- orthorhombic AuSb2 (Pnnm): r2SCAN (remark: without LO-TO splitting) top optical phonon 162 cm⁻¹
- In3AsS3 (Cm), +4.5% uniaxial strain along [001]: HSE06 (remark: without LO-TO splitting) top optical phonon 350 cm⁻¹
- NiO2F2 (P-1), -1.2% uniaxial strain along [010]: r2SCAN+rVV10 (remark: without LO-TO splitting) top optical phonon 1250 cm⁻¹
- tetragonal Li2CdSiTe4 (I-42m): LDA (remark: without LO-TO splitting) top optical phonon 391 cm⁻¹